Calculated properties

We ran HSE06 + spin-orbit coupling on holes in Li2SnTeO6 (Pnn2) and found that its peak thermoelectric power factor per relaxation time at 300 K is 9.4 ×10¹⁰ W/(m K² s), its peak thermoelectric power factor per relaxation time at 600 K is 19 ×10¹⁰ W/(m K² s) and its peak thermoelectric power factor per relaxation time at 900 K is 21 ×10¹⁰ W/(m K² s).